Simulation summary

Task: estimate the transition-state theory with Eckart tunneling on r²SCAN-D4//ωB97X-D3(BJ) result for the homogeneous gas-phase step Pt(2,4-pentanedionate)2 + O ⟶ Pt(CH3C(O)CHC(CH2)O)(2,4-pentanedionate) + OH (acac: acetylacetonate) (remark: not checked against measurements).
Answer: common logarithm of the high-pressure limiting rate coefficient in cm³ molecule⁻¹ s⁻¹ at 100 °C -9.3, common logarithm of the high-pressure limiting rate coefficient in cm³ molecule⁻¹ s⁻¹ at 200 °C -9.3, common logarithm of the high-pressure limiting rate coefficient in cm³ molecule⁻¹ s⁻¹ at 300 °C -9.5 and common logarithm of the high-pressure limiting rate coefficient in cm³ molecule⁻¹ s⁻¹ at 400 °C -9.6

Task: estimate the ωB97M-V//ωB97X-D3(BJ) result for the reactant complex of the gas-phase protolysis Ti(N(CH3)2)3Cp + CH3OH → Ti(N(CH3)2)2(CH3O)Cp + HN(CH3)2 (singlet) (remark: not checked against measurements).
Answer: H_rel (298 K, separated reactants as zero) -30.7 kJ mol⁻¹

Task: estimate the DD-PBE0 result for interstitial H in amorphous In-W oxide (In:W = 5:1) (mean over samples) (remark: a learned potential made the glass; the activation energy is too high, to judge by measurements on In-Ga-Zn oxides).
Answer: long-range diffusion barrier relative to the most stable site, q = +1 1.40 eV

Task: estimate the ωB97M-V/SMD//B3LYP-D4 result for attack by HF(aq) on the SiON model cluster Si(OH)3-OSi(NH2)3 with rupture of the Si–O bond (3 further explicit waters, etchant at 1 mol/L, associative path) (remark: this method missed its lab check; the change with temperature is unreliable).
Answer: Gibbs energy of activation at 80 °C taken as the largest increase from the reactants or any preceding minimum 42.6 kJ mol⁻¹ and lg(k/s⁻¹) per bond from Eyring theory at 80 °C and c(etchant) = 1 mol/L 6.6

Q: What does DD-r²SCAN give for a pair made of a lithium-on-magnesium substitution and a gallium-on-magnesium substitution in B1 MgO (in its lowest form at each charge) (remark: not checked against measurements)?
A: The Ω_rel at q = 0 is -2.1 Å³, the minimum dE_f/dε over defect orientations for biaxial tensile strain in the (001) plane, charge state 0 is 31 meV/%, the largest (most positive or least negative) strain derivative of the formation energy among defect orientations, (001) biaxial tension, q = 0 is 39 meV/%, the strain derivative of the defect formation energy for uniaxial stress along [110] (tensile strain positive), charge state 0, minimum over defect orientations is 15 meV/% and the highest slope of formation energy vs. tensile strain among defect orientations, uniaxial stress along [110], charge 0 is 22 meV/%.

Task: estimate the HSE06 on r²SCAN geometries result for an H atom (neighbours Zn at 1.60 Å (which has 3 O); nearest O at 2.89 and 2.90 Å) at an O vacancy with one H 2.8 Å away (charge -1; as H on metal; the missing O was bonded to 2 Ga and 2 Zn; the metals nearest to the vacant site are Ga at 1.5 Å, Ga at 1.6 Å, Zn at 2.5 Å, Zn at 2.8 Å and Ga at 3.6 Å) in amorphous InGaZnO4 of low density (5.24 g/cm³) (remark: such values missed their lab check, which had only other elements; a learned potential made the glass; metals trap two of the electrons, and in HSE06 such forms are almost never as stable as charge +1).
Answer: quadrupolar coupling C_Q(²H) 0.062 MHz and ηQ 0.05

Q: What does PBEsol give for nitrogen diffusion along the CSL heterointerface of Ir(111) and O-terminated low-quartz SiO2(0001) (matched at 13:4 surface cells, rotated by 13.9°, SiO2 strained by -0.4% and -0.4%) (remark: the same calculation in r2SCAN missed its lab check; an idealized interface; some host atoms leave their sites in the lowest form)?
A: The segregation energy from the energetically most favorable site in bulk iridium (negative if exothermic) is -2.12 eV.

Q: What does r²SCAN on HSE06 geometries give for a magnesium-on-boron substitution in hexagonal BN (at the measured lattice, charge +1, spin 1, about C3v symmetry, nucleus: B with 3 N at 1.44 to 1.45 Å, 2.78 Å from the atom with the most spin, mean of 3 alike)?
A: The nuclear quadrupole coupling constant of ¹¹B is 3.75 MHz and the spin-up minus spin-down electron count in the atom's Voronoi cell is 0.000 electrons.

Task: estimate the r²SCAN with semicore states result for an O atom (bonded to 3 Ga at 1.88 to 1.91 Å) (the lower in coupling of 2 such) in amorphous In-Ga mixed oxide with a molar In-to-Ga ratio of 1:5 (defect-free, quenched sample 5) (remark: such values missed their lab check; a learned potential made the glass).
Answer: ¹⁷O quadrupole coupling constant (C_Q) 5.86 MHz

Task: estimate the HSE06 result for a sodium-on-bismuth substitution in rhombohedral Bi2Se3 (remark: spin-orbit coupling matters here, and is left out; a charge may not be stable; this method missed its lab check).
Answer: transition level ε(2−/2+) measured from the VBM 0.03 eV and transition level ε(2−/2+) measured down from the CBM 0.81 eV

Q: What does r²SCAN ΔSCF on HSE06 geometries give for an O atom (bonded to 2 Al at 1.72 Å with an angle of 133°; 2.8 Å from the defect's centre; 2.1 Å into the amorphous Al2O3 from the interface) at an O vacancy with added N (charge -1; 1.8 Å into the amorphous Al2O3 from the interface) in a stack of amorphous Al2O3 film on amorphous InGaZnO4 (remark: atoms' shifts narrowly missed their lab check; one small model of the interface)?
A: The EB − ⟨EB⟩ for O 1s (average taken inside the amorphous Al2O3 without the defect) is -1.61 eV.

Task: estimate the HSE06 ΔSCF on r²SCAN+rVV10 geometries result for an N atom (in C6H18N3Sn; bonded to 2 C and Sn; one of 3 alike) of the adsorbed product of the step N-H* + Sn(NMe2)4 → N-Sn(NMe2)3* + HNMe2 on (101) surface of α-cristobalite SiO2 with NH2 at a coverage of 4.9 nm⁻² (coverage 0.61 per nm²) (remark: not checked against measurements; one of several forms of this termination; the surface is metastable, as it has a lower form; the product may have lower forms).
Answer: N 1s CLS w.r.t. N coordinated to 2 C and 1 Sn in a free Sn(NMe2)4 molecule -0.88 eV

Task: estimate the HSE06-D3(BJ)//r²SCAN+rVV10 with a ωB97M-V cluster correction result for the etch step (*Si)2(*SiH)Si• + CF4(g) → (*Si)2(*SiH)SiF + CF3(g) (the dangling bond taking F from CF4) on Si(100)-(2×1), with one H on each dimer atom (1.18 nm² cell) (remark: not checked against measurements).
Answer: energy of adsorption before reaction (negative = favourable) -0.14 eV, reaction energy ΔEr (free reactants → free products) -0.22 eV, E(adsorbed products) − E(separated reactants) -0.34 eV and energy required to desorb the volatile reaction product 0.13 eV

Q: What does harmonic transition-state theory on optB88-vdW//rev-vdW-DF2 give for the reaction W(cyclo[CCHCHCHCHCH])* → W* + cyclo[CCHCHCHCHCH]* on Si-terminated tetragonal WSi2(112) precovered with 14.5 Si per nm² (1.24 nm² cell) (remark: the same calculation in rev-vdW-DF2 missed its lab check on clean surfaces' barriers; the surface itself rearranges; the layer rearranges into a higher form than its reference, and a lower one may exist; the search may have missed a lower arrangement of the layer)?
A: The log10 of the rate constant of the forward reaction in s⁻¹ at 200 °C is 5.3, the log10 of the rate constant of the forward reaction in s⁻¹ at 300 °C is 6.8 and the log10 of the rate constant of the forward reaction in s⁻¹ at 400 °C is 7.9.

Task: estimate the LC-ωPBE-D3(BJ)/SMD//B3LYP-D4 result for H3O⁺-assisted cleavage of the Si–O bond by H3PO4 in water for the Si(OH)F2-OSiH3 cluster model of SiO2 (3 further explicit waters, etchant at 1 mol/L, its parts already together, associative path) (remark: this method missed its lab check).
Answer: ΔG(separated reactants → product complex) at 25 °C 45.7 kJ mol⁻¹

Q: What does rev-vdW-DF2 on r²SCAN+rVV10 geometries give for one He atom in amorphous phase of In2O3 (at one cell's bottleneck, in a ring of 5 In and 5 O atoms, centred 1.41 Å from the nearest atom of the undisturbed glass, closest contact He to O 2.04 Å) (remark: not checked against measurements; a learned potential made the glass; bonds of the glass change)?
A: The bottleneck energy of the easiest permeation path through the glass, relative to the permeant in vacuum is 1.92 eV and the activation energy for diffusion, from the most stable site to the top of the easiest path through the glass is 1.40 eV.

Q: What does r²SCAN+rVV10 give for one NO molecule in porous low-k organosilicate glass (SiCOH) with two methyl groups per three Si atoms (simulated as Si27C18O45H54) (at one cell's lowest site, centred 3.07 Å from the nearest atom of the undisturbed glass, closest contact O to H 2.78 Å, at rest) (remark: the glass is a bond-switching model; the search can miss sites where the gas takes an electron or reacts)?
A: The net AIM charge on the molecule is 0.00 e, the spin moment on the molecule normalized to the free-molecule value is 0.99, the molecular bond distance d_mol is 1.164 Å, the maximum host-atom displacement is 0.10 Å and the deformation energy of the glass is 0.00 eV.

Task: estimate the PBEsol result for monoclinic (P21/c) Hf0.5Zr0.5O2 with La on 12.5% of the cation sites and compensating vacancies on 3.12% of the O sites (clamped to the polar phase's (001) plane at 0% biaxial strain, in its own lowest orientation, one quasi-random Hf14Zr14La4O62 cell) (remark: not checked against measurements).
Answer: relative energy with respect to the ferroelectric Pca2_1 film -7.1 meV per formula unit

Task: estimate the detailed balance with unit sticking on r²SCAN+rVV10//rev-vdW-DF2 result for CH3NH2 adspecies on the Al termination of Ni2Al3(10-11) (remark: the same calculation in rev-vdW-DF2 missed its lab check on binding energies).
Answer: log10(k_des/s⁻¹) at 200 °C 2.4, log10(k_des/s⁻¹) at 300 °C 4.8 and log10(k_des/s⁻¹) at 400 °C 6.4

Task: estimate the r²SCAN with half a core hole result for an O atom (neighbours Zn at 2.02 Å (which has 4 O), Zn at 2.03 Å (4 O), In at 2.10 Å (5 O), In at 2.23 Å (5 O)) in amorphous In-Zn oxide (In:Zn = 1:5) (defect-free, quenched sample 4, 1 eV broadening, energy scale calibrated to ZnO's measured peak) (remark: such values missed their lab check; a learned potential made the glass).
Answer: rising-edge energy at 0.25 Mb in the O K-edge absorption spectrum 531.31 eV, center of gravity of the O K-edge absorption from 528 to 548 eV 538.61 eV, O K-edge NEXAFS peak position (1st of 4) 532.9 eV, O K-edge absorption peak energy (2nd of 4 peaks) 538.6 eV, O K-edge absorption peak energy (3rd of 4 peaks) 542.5 eV and energy of the 4th of 4 peaks in the oxygen K-edge X-ray absorption spectrum 546.9 eV

Q: What does RPBE//r²SCAN+rVV10 give for the removal of one surface atom as TiBr4(g) on initially clean SrO-ended tetragonal SrTiO3(001) slab in which 5.0 O nm⁻² have each been replaced by 2 Br (1.21 nm² cell) (remark: not checked against measurements; a rebuilt layer, which a real surface needn't reach; an upper bound)?
A: The energy of removal at the most favourable site found, using surface ligands where any are needed is 4.22 eV.

Q: What does binary-encounter-Bethe (BEB) theory on G0W0 levels//ωB97X-D3(BJ) give for gaseous V(vinyl)Cl3 (name: trichloro(vinyl)vanadium) (remark: not checked against measurements)?
A: The total EI cross section (10 eV) is 0.0170 Å², the total EI cross section (12 eV) is 0.331 Å², the total EI cross section (15 eV) is 2.69 Å², the total EI cross section (20 eV) is 7.13 Å², the total EI cross section (30 eV) is 13.1 Å² and the total EI cross section (50 eV) is 17.8 Å².

Q: What does BEEF-vdW on rev-vdW-DF2 geometries give for an ordered monolayer of the thiol C6H6S (R-SH → RS* + ½ H2, R = phenyl) on adsorbate-free Pd(111) surface (5.09 molecules per nm², 2 per cell) (remark: not checked against measurements; r2SCAN+rVV10's magnetism here may be an artefact)?
A: The average reaction energy per adsorbate (uncoated surface and gas as reference, negative = favourable) is -0.90 eV and the surface work function prior to functionalisation is 5.48 eV.

Q: What does DD-r²SCAN give for a pair made of an yttrium-on-aluminum substitution and a silicon-on-aluminum substitution in corundum (Al2O3) (in its lowest form at each charge) (remark: not checked against measurements)?
A: The P_min (q = -1, EF at VBM), lowest principal value of the elastic dipole tensor Pij (P > 0 for expansion) is 31.2 eV, the intermediate principal value of the elastic dipole tensor (positive = expansive) for charge state -1, Fermi level at the VBM is 45.7 eV and the P1 in the -1 charge state for EF = Ev (elastic dipole principal values ordered P1 ≥ P2 ≥ P3, positive for dilatation of the crystal) is 45.7 eV.

Q: What does DD-PBE0 on HSE06 geometries give for a bismuth-vacancy complex in diamond-cubic Ge (Fd-3m) (at the measured lattice, charge 0, spin 1/2, about Cs symmetry, nucleus: Ge with 3 Ge at 2.47 to 2.50 Å, with the most spin, mean of 2 alike) (remark: probably depends on the cell's size; sensitive to the k-mesh)?
A: The spin-up minus spin-down electron count in the atom's Voronoi cell is 0.139 electrons.

Q: What does ωB97M(2) with measured sublimation enthalpies and rev-vdW-DF2's formation energy of the solid give for the reaction Ni(CH2CHCH2)Cp(g) + 2 SiH4(g) → NiSi2(s) + CpH(g) + 3/2 C2H2(g) + 9/2 H2(g) (remark: the same calculation in ωB97M-V missed its lab check)?
A: The enthalpy of reaction at 298 K is 2.48 eV.

Q: What does r2SCAN give for cleavage through a sheet of interstitial H in the (10-10) plane of Si3N4 (P63/m) (β-Si3N4-type structure, 4.53 H per nm² or 1 per primitive cell of the plane, neutral cell, cut between atomic planes 1.24 Å apart, with Si outermost on both sides) (remark: the guest affects this cut only indirectly)?
A: The rigid decohesion energy at an opening of 0.25 Å is 0.761 J/m², the rigid decohesion energy at an opening of 0.45 Å is 1.844 J/m², the rigid decohesion energy at an opening of 0.65 Å is 2.949 J/m², the rigid decohesion energy at an opening of 0.9 Å is 4.174 J/m², the rigid decohesion energy at an opening of 1.4 Å is 5.908 J/m² and the rigid decohesion energy at an opening of 2.2 Å is 6.869 J/m².

Q: What does HSE06 give for H interstitial adjacent to the In-terminated InP(001)/Al2O3 interface (1.5 Å into the InP from interface 2, the lower cation-terminated (001) face of InP against Al2O3, bonded to 1 P at charge +1, bonded to 2 In at charge -1) (remark: one site in one model; this method missed its lab check)?
A: The isotropic In-115 hyperfine coupling constant of the atom with the largest spin density, charge state 0 is 6709.8 MHz.

Q: What does LAK on r²SCAN geometries give for an O atom (bonded to 2 In and 1 Ga at 1.84 to 2.25 Å) in amorphous In-Ga-Zn-O (In:Ga:Zn = 1:3:2) (defect-free, quenched sample 8) (remark: such values missed their lab check; a learned potential made the glass)?
A: The ¹⁷O quadrupole coupling constant (C_Q) is 4.79 MHz.

Task: estimate the HSE06 result for In on Sn's site next to Sb on Sn's site in rutile SnO2 (P42/mnm) (charge +1, spin 1/2, about Cs symmetry, nucleus: Sn with 6 O at 2.01 to 2.17 Å, 2.17 Å from the atom with the most spin).
Answer: spin-up minus spin-down electron count in the atom's Voronoi cell -0.006 electrons, s-orbital spin population in the atom's PAW sphere -0.003 electrons, site-projected net spin of p character (PAW sphere) -0.006 electrons, atomic d spin population ρd (PAW sphere) -0.003 electrons and atomic f spin population ρf (PAW sphere) 0.001 electrons

Task: estimate the r²SCAN with semicore states result for an O atom (bonded to 4 In at 2.14 to 2.21 Å) in amorphous In-Ga-Zn-O (In:Ga:Zn = 5:1:3) (defect-free, quenched sample 5) (remark: such values missed their lab check; a learned potential made the glass).
Answer: ¹⁷O quadrupole coupling constant (C_Q) 2.43 MHz

Q: What does HISS give for a pair made of a silicon-on-hafnium substitution and a silicon-on-hafnium substitution in m-HfO2 (net spin 0 μB at charge -2 and 1 μB at charge -3, in a metastable form at charge -2) (remark: a lower electronic state was found; one charge is never the lowest (negative U); the pair isn't bound at some charges; one vibration describes it poorly; such values missed their lab check)?
A: The Huang–Rhys factor in charge state -2, starting from the geometry of charge state -3 is 56, the effective vibrational energy ħΩ of the charge -2 state along the -2/-3 configuration coordinate is 43 meV and the effective vibrational energy ħΩ of the charge -3 state along the -2/-3 configuration coordinate is 33 meV.